Computed values

Within r²SCAN+U, Na4SrFe3(PO4)4 [Pm] is found to have a volume of 11.8 Å³/atom.